DFT results

## MnIn [P6/mmm, no. 191], +1% uniaxial strain along [11-20]
HSE06 results
net magnetization: 2.01 Bohr magnetons per atom